a mean-field microkinetic model on RPBE//rev-vdW-DF2 (worse than guessing on published processes) gives two-step (AB) thermal ALD of Rh on single-crystal Rh(111), A = RhCl3, B = N2H4 (doses: 10 Pa for 2 s then 100 Pa for 10 s, with 5 s purges) (remark: this model missed its lab check; no growth of Rh; that may be false, as this functional puts deposition too far uphill; not yet steady) a net Rh growth per cycle (100 °C) of 0.010 atoms/nm². a mean-field microkinetic model on rev-vdW-DF2 (worse than guessing on published processes) predicts that RhSi thermal ALD with sequential RhCp(CO)2 and SiH4 pulses on Si-terminated RhSi(011) (MnP-type cell with b < a < c) (doses: 10 Pa for 2 s then 100 Pa for 10 s, with 5 s purges) (remark: this model missed its lab check; the model has no sink for the precursor's carbon, so any that stays limits growth; self-limited growth) has a net Rh growth per cycle (400 °C) of 8.6 atoms/nm² and a net Si growth per cycle (400 °C) of 12 atoms/nm².